Calculations on Cr-site Ti (TiCr) in tetragonal Co2 Cr1 Zn2 (space group I4/mmm) (1-in-5 replacement) with DFT (r2SCAN) yield a N(E) within ~0.4 eV of EF of 0.673 states/eV per atom.